Calculated properties

amorphous SiO2/HfO2 with an oxide layer of 75% Cs and 25% La | DFT-r2SCAN (remark: a learned potential made the glass) | added thickness: 3.70 Å | energy per cation from its crystalline oxide: -1.36 eV
Pnma IrGe(001) on F-43m GaP(100) | r2SCAN+rVV10 with HSE06 band edges (remark: this method failed a lab check: a barrier's change between two metals on one substrate) | electron barrier: 1.37 eV | hole barrier: 0.844 eV